When the ordered Hf0.5Zr0.5Se2(11-20) surface (space group No. 166) (thickness t = 5.0 Å) is calculated with DFT-PBEsol, the surface energy per unit area is 0.03 J/m².

We ran MACE-MPA-0 (machine-learned potential) on ordered Zr0.75Ti0.25O2 (space group No. 215) and found that its V/N is 11.3 Å3/atom.

We ran DFT (LDA) on a Vac_Ba (q = 0) center (10-fold site) in Ba3GeO5 (space group No. 140) (pure-element reservoirs, 36-atom supercell) and found that its E_form is 7.78 eV.

When a film, in (110) orientation, of AgGaS2 (thickness: approx. 8 Å, indexing: ordered cell, substitution: Te for outermost S) is calculated with DFT-r2SCAN, the ionization potential (IP) is 5.80 eV.

When the Si(110) surface (H-passivated thin film, t = 9.6 Å) is calculated with DFT-PBEsol, the calculated Eg^dir is 0.941 eV. Experimentally, bulk Si (Fd-3m) has a smallest direct gap of 3.38 eV (298 K, approximate, transition at zone centre, electromodulation reflectance).

We ran PBE+D3(BJ) on a 2D sheet of PbTl2GeTe2 (space group No. 160) (1 ML) and found that its calculated energy gap is 0.00 eV.

When the CaPbF4(010) surface (space group No. 11) (thickness t = 3.8 Å) is calculated with DFT-PBEsol, the mean NN distance is 2.263 angstrom, the slab thickness between the outermost nuclei is 2.480 angstrom and the minimum atomic pair distance r_min is 2.207 angstrom.

We ran DFT-PBEsol on a Hg_Al center (site 1 of 4) in Nb3Al5 (space group No. 47) (on 1 of 20 sublattice sites) and found that its lattice parameter a is 3.842 angstrom, its cell length b is 4.093 angstrom, its cell length c is 8.228 angstrom, its average nearest-neighbor distance at the 12-coordinate dopant site is 2.913 angstrom and its lattice volume change on a per-atom basis is 0.849 %.

We ran DFT-r2SCAN on the ordered Ta0.5Nb0.5N(110) surface (space group No. 36) (thickness t = 8.2 Å) and found that its surface energy per unit area is 3.11 J/m².

When Ba2TiRuO6 (space group P4/mmm) is calculated with MACE-MPA-0 (machine-learned potential), the C44 is 87.97 GPa.

When a Zn_i (q = 0) center in ordered Mg0.25Zn0.75O (space group No. 156) (pure-element reservoirs, 32-atom supercell) is calculated with DFT-r2SCAN, the E_form is 4.18 eV.

When the Ru(10-10) surface (thickness t = 11.6 Å) is calculated with DFT (LDA), the DOS within ~0.2 eV of EF is 1.111 states/eV per atom.